transition-state theory on r2SCAN+rVV10 (no better than guessing on published processes) predicts that the initial uptake of MoCl5 after the inhibitor acetylacetone (enol) (100 Pa; a full layer wherever it stays) on bare Pt(111) as against amorphous SiO2 with 4.1 × 10¹⁴ OH/cm² (precursor pressure of 10 Pa) (remark: this method missed its lab check on sticking probabilities; first steps on ideal surfaces, not a film's selectivity; one patch of a glass that a learned potential made; the slab has a lower form; this approach missed its lab check on selectivity; uptake on SiO2 may be too low) has a log10 uptake rate on Pt(111) minus log10 uptake rate on SiO2 at 250 °C of -1.4, a log10 uptake rate on Pt(111) minus log10 uptake rate on SiO2 at 400 °C of -1.3 and a log10 uptake rate on Pt(111) minus log10 uptake rate on SiO2 at 550 °C of -1.2.